1. Y3Zr3RuBi2 [P-62m]: r²SCAN+rVV10 electric field gradient Vzz at Y -4.87 ×10²¹ V/m², Y-site field-gradient asymmetry parameter 0.61, electric field gradient Vzz at Zr 4.72 ×10²¹ V/m², Zr-site field-gradient asymmetry parameter 0.47, Zr NQCC (absolute value) 20.1 MHz, Zr NQR frequency ν_NQR (highest line) 5.79 MHz
2. Ag5TeO5 [C2/m]: r2SCAN meta-GGA total magnetic moment per atom 0.00 Bohr magnetons per atom